According to r2SCAN+rVV10, the band of the scissor of OH2 bonded to Y (one mode per cell) at the reacting site before the step Y-O-H* + HfCl4 → Y-O-HfCl3* + HCl (earlier: YCp3 binds at O-H and loses Cp as CpH, then H2O replaces the grafted group's Cp with OH, releasing CpH (twice)) on low-cristobalite SiO2(101) (single-silanol coverage: 4.9 nm⁻²) (1.6 nm² cell) (remark: such values missed their lab check in r2SCAN+rVV10; one OH had gained or lost an atom beforehand, which the equation doesn't show; noisy force constants) has a harmonic wavenumber of 1585 cm-1 and a harmonic frequency of the deuterated isotopologue (D replacing H) of 1156 cm-1. At the RPBE at r2SCAN's lattice level, the vacancy–H complex (V_P–H_i) in zinc blende indium(III) phosphide (F-43m) (charge +2, C3v symmetry, local vibrational mode: the highest of 2, mainly a stretch of In-H) shows a harmonic frequency calculated in the 64-atom host supercell with one k-point of 1246 cm-1. According to r2SCAN+rVV10, the band of the Mo-O stretch of O bonded to Ge and Mo (one mode per cell) at the reacting site before the step MoO2Cl* → MoO2* + Cl* (earlier: MoO2Cl2 dissociates at its bond to Cl) on clean Ge(100)-p(2×2) with buckled dimers (1.3 nm² cell) has a harmonic wavenumber of 696 cm-1. According to PBEsol, the band of the antisymmetric N-B stretch of BH2 bonded to B and N (2 modes per cell) at the reacting site after the step N-H* + B2H6 → N-B2H5* + H2 on β-Si3N4(0001) covered with NH2 (6.0 nm⁻²) and NH (6.0 nm⁻²) (1.5 nm² cell) (remark: such values missed their lab check in r2SCAN+rVV10; the product may have lower forms) has an intensity-weighted average harmonic wavenumber of 743 cm-1. At the rev-vdW-DF2 level, the band of the Al-O stretch of OH bonded to Al and Hf (one mode per cell) at the reacting site after the step O-H* + HfCl4 → O-HfCl3* + HCl on AlN(10-10), with one OH on each top Al and one H on each top N (0.9 nm² cell) (remark: the product may have lower forms) shows a harmonic wavenumber of 691 cm-1. According to PBEsol, the band of the rock of CH3 bonded to Ru (2 modes per cell) at the reacting site after the step Pt(MeCp)Me3 → Pt(MeCp)Me2* + Me* on p(2×2)-O on Ru(0001) at a quarter monolayer in hcp hollows (1.0 nm² cell) (remark: such values missed their lab check in r2SCAN+rVV10; the product may have lower forms) has an intensity-weighted average harmonic wavenumber of 658 cm-1. According to HSE06 at r2SCAN's lattice, the B–N complex (B_Ga–N_i) in wurtzite gallium(III) nitride (charge -1, Cs symmetry, local vibrational mode: the highest of 10, shared by the defect's N and B) has a harmonic wavenumber of 1280 cm-1. At the rev-vdW-DF2 level, the band of the symmetric Co-C stretch of CH bonded to two C and Co (one mode per cell) at the reacting site after the step CoCp(CO)2 → Co(C5H5)(CO)* + CO* on Ir(111) (clean) (1.0 nm² cell) (remark: such values missed their lab check in r2SCAN+rVV10; the product may have lower forms) shows a harmonic wavenumber of 426 cm-1. At the r2SCAN+rVV10 level, the band of the antisymmetric deformation of CH3 bonded to N (the lower in wavenumber of 2 such; 2 modes per cell) at the reacting site after the step SiMe3(NMe2) → SiMe3* + NMe2* on Rh(111) (clean) (1.0 nm² cell) (remark: such values missed their lab check in r2SCAN+rVV10; the product may have lower forms) shows an intensity-weighted average harmonic wavenumber of 1395 cm-1 and a harmonic frequency of the deuterated isotopologue (D replacing H) of 1002 cm-1. According to r2SCAN, B on Ga's site next to a vacancy of As in zinc-blende GaAs (F-43m) (charge +3, C3v symmetry, local vibrational mode: the highest of 2, 2-fold degenerate) has a harmonic wavenumber of 614 cm-1, a harmonic frequency calculated in the 64-atom host supercell with one k-point of 611 cm-1 and a harmonic vibrational frequency with the defect's ¹¹B replaced by ¹⁰B of 642 cm-1. According to rev-vdW-DF2, the band of the Hf-O stretch of O bonded to Hf and Mo (mixed with the skeletal bend at Mo bonded to five O; the lower in wavenumber of 2 such; 3 modes per cell) at the reacting site after the step O-MoO2Cl* + H2O → O-MoO2(OH)* + HCl (earlier: MoO2Cl2 binds at O-H and loses Cl as HCl) on hydroxylated (-111) surface of monoclinic HfO2 with 2.3 terminal OH/nm² and 2.3 bridging OH/nm² (1.3 nm² cell) (remark: such values missed their lab check in r2SCAN+rVV10; the product may have lower forms; less sure, as it couples to atoms that were held) has an intensity-weighted average harmonic wavenumber of 359 cm-1. According to r2SCAN, interstitial O next to interstitial O in hexagonal La2O3 (P-3m1) (charge -2, at a 6-fold site of O, C1 symmetry, local vibrational mode: the 2nd highest of 6, mostly of atoms other than the defect's O and O) (remark: its lab check passed, but had no case like this) has a harmonic wavenumber of 586 cm-1, a harmonic frequency calculated in the 70-atom host supercell with one k-point of 596 cm-1 and a harmonic mode frequency ω (¹⁸O/¹⁸O defect instead of ¹⁶O/¹⁶O) of 586 cm-1. According to PBEsol, the band of the bend of OH bonded to two Al (the 2nd highest in wavenumber of 4 such; 2 modes per cell) at the reacting site before the step Ru(chd)(CO)3 → Ru(chd)(CO)2* + CO (chd = 1,3-cyclohexadiene) on hydroxylated α-Al2O3(0001) with a bridging OH density of 15.3 nm⁻² (1.4 nm² cell) (remark: such values missed their lab check in r2SCAN+rVV10) has an intensity-weighted average harmonic wavenumber of 894 cm-1. At the HSE06 at r2SCAN's lattice level, the C–O complex (C_i–O_i) in 4H-silicon carbide (4H polytype, charge -2, C1 symmetry, local vibrational mode: the highest of 4 found about its light atoms) shows a harmonic wavenumber of 1354 cm-1. According to RPBE at r2SCAN's lattice, interstitial H in cubic BAs (F-43m) (charge -1, C3v symmetry, local vibrational mode: the 2nd highest of 4, a bend or wag of H across its bond to B, 2-fold degenerate) has a harmonic frequency calculated in the 64-atom host supercell with one k-point of 1180 cm-1. At the RPBE at r2SCAN's lattice level, the H–H complex (H_i–H_i) in zinc blende gallium(III) phosphide (F-43m) (charge 0, D2d symmetry, local vibrational mode: the 2nd highest of 3, mainly a rattling of the whole H2 molecule, 2-fold degenerate) shows a harmonic frequency calculated in the 64-atom host supercell with one k-point of 802 cm-1. At the PBEsol at r2SCAN's lattice level, the N–Sn complex (N_C–Sn_C) in C (carbon) (Fd-3m) (charge -1, Cs symmetry, local vibrational mode: the only one, an asymmetric C-N-C stretch) shows a harmonic wavenumber of 1570 cm-1. At the HSE06 at r2SCAN's lattice level, the Ge–Si complex (Ge_Y–Si_Y) in cubic yttria (Ia-3) (charge +2, C1 symmetry, local vibrational mode: the 2nd highest of 4 found about its light atoms) (remark: its lab check passed, but had no case like this) shows a harmonic wavenumber of 783 cm-1. According to rev-vdW-DF2, the band of the wag of NH2 bonded to Si (4 modes per cell) on dimerized Si(100)-(2×1) slab with one Si–NH2 and one Si–H bond per dimer (all Si–NH2 on the same side of the row) (1.2 nm² cell) has an intensity-weighted average harmonic wavenumber of 523 cm-1.